{"compound": "Li3PS2Se2(100) surface", "space_group": "P-421m", "system": "6.2 Å film", "method": "DFT (LDA)", "electron affinity [eV]": 3.4}
{"compound": "Bi2BrCl5", "system": "sheet", "method": "DFT-r2SCAN", "remark": "doubtful", "electron affinity [eV]": 4.2}